[r2SCAN+rVV10] C5H13NO7 in P21: electron density of states mass = 5.2 m_e, effective density of conduction states at 300 K = 3e+20 per cm³, distance to the next conduction band = 0.00 eV, hole mass = 4.3 m_e, hole density of states mass = 8.6 m_e, effective density of valence states at 300 K = 6.3e+20 per cm³
[r2SCAN+U] MgCr2O10P2 in P1: electron density of states mass = 4.8 m_e, effective density of conduction states at 300 K = 2.6e+20 per cm³, distance to the next conduction band of its spin = 0.16 eV, distance to the conduction bottom of the other spin = 1.93 eV, hole mass = 0.46 m_e, hole density of states mass = 1.4 m_e
[r2SCAN+U] MnCoAg2Cl6 in R3: electron density of states mass = 7.8 m_e, effective density of conduction states at 300 K = 5.5e+20 per cm³, distance to the next conduction band of its spin = 0.34 eV, distance to the conduction bottom of the other spin = 1.05 eV, hole mass = 3.6 m_e, hole density of states mass = 4.3 m_e
[r2SCAN+U] MnZnY2O6 in P21/c: electron density of states mass = 2.1 m_e, effective density of conduction states at 300 K = 7.6e+19 per cm³, distance to the next conduction band of its spin = 0.00 eV, distance to the conduction bottom of the other spin = 0.95 eV, hole mass = 5.9 m_e, hole density of states mass = 6.3 m_e